Calculated properties

Within r2SCAN meta-GGA, SnGeSi4O12 (#21) (remark: doubtful: the cell and its end members may not have kept one structure) is found to have an energy of mixing from GeSi2O6 and SnSi2O6 in the C222 structure of 4.455 meV/atom.